Calculated properties

formula, space group, case, functional, remark, result
SnSi6C, P3m1, -, HSE, -, lowest ω_opt(Γ) (< 0 if imaginary) 48.18 cm-1
MgZnTe2, I-42d, +1% biaxial strain in the (110) plane, HSE, -, lowest ω_opt(Γ) (< 0 if imaginary) 58.33 cm-1
hexagonal AlCNbTi, P6̄m2, -, PET-OMAD-S (machine-learned potential), without LO-TO splitting, highest optical phonon frequency at Γ 656 cm-1
CsLuSeTe, R3m, -, r²SCAN, -, lowest ω_opt(Γ) (< 0 if imaginary) 51.20 cm-1; one-third of the trace of the high-frequency dielectric tensor 5.606; directionally averaged long-wavelength refractive index 2.368; linear birefringence (e-ray index minus o-ray index) -0.244
monoclinic AlBF₈Mg, Cm, -, HSE06+D3(BJ), -, me* 0.62 m₀
tetragonal Se₄SnZn₂, I4̄, -, GGA-PBEsol, doubtful, one-third of the trace of the high-frequency dielectric tensor 8.956; directionally averaged long-wavelength refractive index 2.993
monoclinic Br₃Pb, C2/m, shear strain of +1.12% between the [100] and [010] directions, rev-vdW-DF2, -, strain energy Es 0.294 meV per atom; shearing stress (τ) 0.117 GPa
1T-S₂V, P3̄m1, +2.4% axial strain along [112̄0] at fixed cross-section, HSE06+D3(BJ), -, net magnetic moment μ 0.33 μB/atom
hexagonal Cr₃N, P6̄m2, -, GGA-PBEsol, -, cell volume per atom 9.7 A^3/atom
orthorhombic AsInO₄, Cmcm, -, optB88-vdW, -, me* 0.27 m₀
tetragonal BaFInSi, P4/nmm, -, r2SCAN+D3(BJ)-ATM+SOC, -, calculated E_gap 0.00 eV
MoPt2-type Pt₂W, -, -, v2-sregTM, -, DOS within ~0.2 eV of EF 0.559 states/eV per atom; average Fermi velocity 5.568 10⁵ m/s
V3Mo5, P4/mmm, at 8 GPa, PET-OMat-S (machine-learned potential), -, cell volume per atom 14.3 A^3/atom
orthorhombic BaO₃Sn, Imma, -, GGA-PBEsol, doubtful: the cell's symmetry or starting geometry may have kept it from a lower structure, highest Γ-point phonon frequency of the simulation cell 742.9 cm-1
trigonal As₂Ca₂Sr, P3̄m1, -, PET-OMat-S (machine-learned potential), without LO-TO splitting, highest optical phonon frequency at Γ 207 cm-1
tetragonal C₂La₂Ni, I4/mmm, -, HSE, -, DOS within ~0.2 eV of EF 0.651 states/eV per atom; Voigt–Reuss–Hill shear modulus 37.03 GPa; Young's modulus E in the Hill approximation 98.56 GPa; C11 161.1 GPa; C12 77.71 GPa; C13 50.04 GPa